Simulation summary

Q: What does r2SCAN-L give for orthorhombic Pd2Sn (remark: doubtful: it includes the strain energy of another functional's geometry)?
A: The formation enthalpy is -0.48 eV/atom.

Q: What does rev-vdW-DF2 give for Pd2SeS3 (P21, No. 4) (remark: doubtful: it includes the strain energy of another functional's geometry)?
A: The formation enthalpy is -0.34 eV/atom.

Q: What does HSE06 give for Sc4AgAuHgAl (C2/m, No. 12)?
A: The formation enthalpy is -0.55 eV/atom.

Task: estimate the r²SCAN result for Sc8C2N3 (C2/m, No. 12).
Answer: formation enthalpy -1.30 eV/atom

Q: What does r2SCAN+rVV10 give for Mo2SSe2Te (Cm, No. 8) (remark: doubtful: it includes the strain energy of another functional's geometry)?
A: The formation enthalpy is -0.69 eV/atom.

Task: estimate the LDA result for Mg2YCu2Ge2 (R-3m, No. 166) (remark: doubtful: it includes the strain energy of another functional's geometry).
Answer: formation enthalpy -0.38 eV/atom

Task: estimate the rev-vdW-DF2 result for Y4O2I3Br (Cm, No. 8).
Answer: formation enthalpy -2.30 eV/atom

Q: What does PET-OMat-S+D3(BJ) (machine-learned potential) give for Hf4IrRh3As4 (P-43m, No. 215)?
A: The formation enthalpy is -0.93 eV/atom.